{"compound": "Cd5HgS6", "space_group": "Cm, #8", "method": "DFT-PBE", "mean atomic volume [Å³ per atom]": 26.3}
{"compound": "SiAl2", "space_group": "P-3m1, #164", "system": "(10-10)-oriented surface, 17.2 Å thick film", "method": "DFT-PBE", "surface energy γ [J/m2]": 0.81}
{"compound": "ScZn12", "space_group": "C2/m, #12", "system": "neutral H interstitial (H_i), 26-atom simulation cell, Zn-rich chemical potentials", "method": "DFT-r2SCAN", "remark": "doubtful: it includes the strain energy of another functional's geometry", "formation energy E_f [eV]": 0.69}
{"compound": "LaSbTe", "space_group": "P4/nmm, #129", "system": "(100)-oriented surface, 11.1 Å thick film", "method": "DFT-PBE", "density of states within about 0.2 eV of the Fermi energy [states/eV per atom]": 0.477}
{"compound": "In2PAs", "space_group": "Pmn21", "system": "Se substituting for As, 1 in 8", "method": "AM05", "remark": "doubtful: it includes the strain energy of another functional's geometry", "energy of substitution [eV]": -0.18}
{"compound": "LaAu2Si2", "space_group": "I4/mmm, #139", "system": "Sb-on-Si substitution (SbSi), (001)-oriented, in-plane biaxial strain of -1%, 1 of 10 sites doped", "method": "DFT-PBEsol", "a-axis lattice constant [Å]": 4.275, "cell length c [Å]": 10.49, "average distance from the impurity site to the 5 nearest atoms [Å]": 2.757, "lattice volume change on a per-atom basis [%]": 1.807}
{"compound": "InCl", "space_group": "Cmcm, #63", "system": "(001)-oriented surface, 11.2 Å thick film", "method": "DFT-r2SCAN", "electron affinity χ [eV]": 3.22}
{"compound": "ThCr4Al8", "space_group": "I4/mmm, #139", "system": "neutral vacancy on the Al sublattice (VAl) (12-fold site), 26-atom simulation cell, with respect to the elemental phases", "method": "PET-OMat-S (machine-learned potential)", "formation energy E_f [eV]": 2.37}
{"compound": "PtNiGeSi", "space_group": "P4mm, #99", "system": "(110)-oriented surface, 4.7 Å thick film", "method": "DFT (LDA)", "density of states within about 0.2 eV of the Fermi energy [states/eV per atom]": 0.276}
{"compound": "Ni6AuCu2Sn3", "space_group": "P-3m1, #164", "system": "(10-10)-oriented surface, 7.3 Å thick film", "method": "MACE-MPA-0 (machine-learned potential)", "surface energy γ [J/m2]": 1.19}
{"compound": "AlB2P3", "space_group": "P3m1, #156", "system": "(11-20)-oriented surface, 8.5 Å thick film", "method": "DFT-r2SCAN", "remark": "doubtful: it includes the strain energy of another functional's geometry", "surface energy γ [J/m2]": 0.97}
{"compound": "Na2MnCl4", "space_group": "Pbam, #55", "system": "(010)-oriented surface, 11.7 Å thick film", "method": "DFT-PBEsol", "mean NN distance [Å]": 2.545, "distance between the top and bottom atomic planes of the slab [Å]": 10.44, "shortest interatomic distance [Å]": 2.402}
{"compound": "NaMgF3", "space_group": "Pnma, #62", "system": "(001)-oriented surface, 10.7 Å thick film", "method": "DFT-PBEsol", "surface energy γ [J/m2]": 0.67}
{"compound": "InGaSbAs", "space_group": "P3m1, #156", "system": "neutral antisite As on the Ga sublattice (AsGa), periodic cell with 36 atoms", "method": "DFT-PBE", "remark": "doubtful", "net spin magnetisation per cell [μ_B]": 0.229, "largest local spin magnetic moment μ_spin [μ_B]": 0.016}
{"compound": "Al2NP", "space_group": "R3m, #160", "method": "DFT-PBE", "K_0 [GPa]": 109}
{"compound": "In2AlSb2As", "space_group": "Imm2, #44", "method": "DFT-PBEsol", "a-axis lattice constant [Å]": 4.403, "length of lattice vector b [Å]": 13.28, "cell length c [Å]": 6.217, "calculated density [g/cc]": 5.255, "mean NN distance [Å]": 2.612, "shortest interatomic distance [Å]": 2.538}